Calculated properties

With PET-OMat-S (machine-learned potential), we obtain for Mo2VTiS8 (P-1, No. 2) (remark: doubtful: it includes the strain energy of another functional's geometry) a formation energy referenced to the C2/m phases of VMoS4 and TiMoS4 of 5.626 meV/atom.